Simulation summary

| compound | symmetry | system | method | remark | result |
|---|---|---|---|---|---|
| clean (111) surface of Cu₂O following HBr adsorption to a coverage of 4.8 molecules/nm² | - | reaction HBr(g) → HBr(surface, split or whole), 1.24 nm² slab cell | RPBE//r2SCAN+rVV10 | not checked against measurements; a rebuilt layer, which a real surface needn't reach | average reaction energy from zero to this coverage -1.36 eV; coverage-averaged reaction energy, 2.4 nm⁻² → this coverage -1.04 eV |
| cubic Mo | Im-3m, cubic | randomly placed Ti atoms on Mo sites, 6.0 defects per 100 lattice sites | LDA on PBEsol geometries | - | electronic density of states at the Fermi energy, N(EF) 0.54 states/(eV atom) |
| amorphous ZrF₄ | - | ligand transfer F* + TiCl4 → Cl* + TiFCl3, which hands Cl to a top Zr atom (originally bonded to 6 F), 1.39 nm² slab cell | HSE06-D3(BJ)//r2SCAN+rVV10 | r2SCAN+rVV10 missed its lab check on barriers; a higher saddle may lie on the way; one site of one small amorphous model | forward activation barrier starting from the adsorbed reactant 0.03 eV; ETS − E_separated reactants -0.54 eV; ETS − E_products(ads) 0.03 eV; overall activation energy with desorption included, taken as the largest climb from any state to a later one 0.62 eV |
| hydrogenated amorphous silicon, with 10% H (modelled as H12Si108) | - | one Kr atom, at one cell's bottleneck, in a ring of 11 Si atoms, centred 1.74 Å from the nearest atom of the undisturbed glass, closest contact Kr to H 2.46 Å | r2SCAN+rVV10 | a learned potential made the glass; bonds of the glass change | jump length across the barrier 7.7 Å; largest net host-atom displacement for the hop across the barrier 1.9 Å; diffusion barrier of that individual hop from its less stable site, with coarser settings 1.28 eV; single-hop migration barrier from the deeper site (coarser settings) 5.14 eV |
| Ru(10-10) bearing 1.1 terrace Cl per nm² | - | etch step *RuO2 + *Cl → RuO2Cl(g) (the Ru is an adatom, and takes Cl from the terrace), 0.92 nm² slab cell | rev-vdW-DF2//r2SCAN+rVV10 | not checked against measurements; its electronic state is in doubt; r2SCAN+rVV10's magnetism here may be an artefact; the open-shell product is less sure | net reaction energy after product desorption 6.85 eV; desorption energy of the gaseous reaction product 6.38 eV |
| aqueous-phase Si-Si bond-breaking reaction of HF with Si(OH)₃-Si(GeH₃)₃ (a model compound for SiGe) | - | explicit solvation by 3 further H2O, 1 mol dm⁻³ etchant, by an associative mechanism | ωB97M-V/SMD//B3LYP-D4 | this method missed its lab check | reactant-complex free energy at 25 °C, referenced to the free reactants 16.6 kJ mol⁻¹; ΔG‡(TS1) vs. separated reactants (Si–F formation + H transfer, 25 °C) 51.6 kJ mol⁻¹; Gibbs free energy of the first intermediate (adduct) relative to the separated reactants at 25 °C 33.4 kJ mol⁻¹; Gibbs free energy ΔG at 25 °C of the second transition state, in which the Si–Si bond breaks, referenced to infinitely separated reactants 58.7 kJ mol⁻¹; ΔG of the second intermediate vs. separated reactants (bond broken, new group bound to the center, 25 °C) 38.7 kJ mol⁻¹; free energy at 25 °C of the third activated complex (3 hydrogen transfers) with the separated reactants taken as zero 49.9 kJ mol⁻¹ |
| amorphous SiO2 with 4.1 OH per nm² | - | band of the O-H stretch of weakly hydrogen-bonded OH bonded to Si (one mode per cell) at the reacting site after the step O-H* + (O)2Hf(C5H5)(NMe2)* → (O)3Hf(C5H5)* + HNMe2 (earlier: HfCp(NMe2)3 binds at O-H and loses NMe2 as HNMe2, then the grafted group loses NMe2 as HNMe2 to another O-H), 1.5 nm² cell | PBEsol | not checked against measurements; one small patch, and a learned potential made the glass; the product may have lower forms | out-of-plane IR intensity per cell 8.6 km/mol |
| bare tetragonal SrTiO3(001), TiO2-ended | - | ordered monolayer of the thiol C6H6S (R-SH → RS* + H*, R = phenyl, H* on a surface anion), 4.95 molecules per nm², 3 per cell | BEEF-vdW on rev-vdW-DF2 geometries | not checked against measurements; not every molecule is bonded to the surface; protons moved, so the layer isn't quite the equation's product | average reaction energy per adsorbate (uncoated surface and gas as reference, negative = favourable) -0.81 eV |
| amorphous 3:2:1 indium-gallium-zinc oxide | - | Ga atom (bonded to 5 O; 3.53 Å from the defect) at an O vacancy holding two H (charge 0; as two H on metals; the missing O was bonded to 2 In and 2 Ga; nearest metals Ga at 1.6 Å, Ga at 1.9 Å, In at 2.9 Å, In at 3.4 Å and In at 3.5 Å) | LAK on r2SCAN geometries | such values missed their lab check; a learned potential made the glass; includes a lasting rearrangement of the glass | ⁷¹Ga NMR quadrupolar coupling parameter C_Q 9.0 MHz |
| ZrI(ads) → Zr(ads) + I(ads) on Si-terminated ZrSi₂(021) in the c < a < b axis setting | - | - | optB88-vdW//rev-vdW-DF2 | this method puts whole depositions too far uphill | reaction energy for separately adsorbed reactants and products 0.52 eV |
| monoclinic (P21/c) HfO2 with Si on 6.25% of the cation sites and Ti on 6.25% of the cation sites | - | stress-free, one quasi-random Hf28Si2Ti2O64 cell | LDA | not checked against measurements; a more distorted form of the stress-free monoclinic phase is lower | calculated band gap (counting any defect levels) 3.03 eV |
| orthorhombic (Pca2_1) Hf₀.₅Zr₀.₅O₂(001) ferroelectric capacitor with Ta-terminated TaN(111) electrodes at zero bias | - | 8 cation planes thick, ordered alloy, rock-salt TaN strained to fit the film, abrupt single-domain model, polarization counted from cubic fluorite, with 1/2 O added and 1/2 H added for each outermost cation at its top interface | LDA on r2SCAN+rVV10 geometries | not checked against measurements; an electrode reconstructed; a band edge may be pinned at the Fermi level | up-minus-down polarization difference in n-type SBH, averaged over both electrodes 0.08 eV |
| gas-phase ion-pair formation e⁻ + Mo(C2Me2)(CO)5 → Mo(CO)5⁻ + MeC≡CMe⁺ + e⁻ | - | C2Me2: 2-butyne | ωB97M-V//ωB97X-D3(BJ) | not checked against measurements | Eth (thermochemical, 0 K) 8.54 eV |
| reaction Ir(C2H4)2(Cp)* → Ir(C2H4)2* + (Cp)* on Ir(111) precovered with 5.6 CO per nm² | - | slab cell with a surface area of 1.61 nm² | RPBE//rev-vdW-DF2 | the clean surface's value is doubtful; DFT didn't follow the whole path | change in transition-state energy from the clean surface, with both energies relative to the gas 1.04 eV |
| reaction Ni(CH2CHCH2)(Cp)* → Ni(CH2CHCH)(Cp)* + H* on Ni/Si-terminated NiSi(111) precovered with 4.3 I per nm² | - | slab cell with a surface area of 1.16 nm² | harmonic transition-state theory on rev-vdW-DF2 | this method missed its lab check on clean surfaces' barriers; the layer rearranges into a higher form than its reference, and a lower one may exist; any barrier to entering the layer is left out; may be too fast, as any rise to the separated fragments isn't counted | log10 of the reactive uptake coefficient at 300 °C, excluding site blocking by the layer -6.0 |
| bare (-111) surface of monoclinic ZrO₂ | - | surface Zr atom (bonded to 6 O, and to N of the adsorbate; 0.8 Å below the adsorbate-free surface's top heavy atom) beside reacted Ta(NtBu)(NEt2)3 (split into C12H29N3Ta (on O and Zr) and C4H10N (on Zr)), adsorbate coverage of 0.56 per nm² | r2SCAN ΔSCF on r2SCAN+rVV10 geometries | its lab check passed, but had no case like this; its calibration, in a metal, may not carry over; other products may be lower; less sure for a transition metal in a compound | Zr 3d5/2 BE (vs. E_vac of the adsorbate-free surface, one-point calibration to experiment) 186.87 eV |